First-principles data

- gold dialuminide in Fm-3m, Na_Al center: r2SCAN Bader charge of Na 0.76 e, magnetic moment of Na 0 μB, relaxation volume 8.4 Å³, shortest Na-Au distance 2.73 Å, shortest Na-Al distance 3.05 Å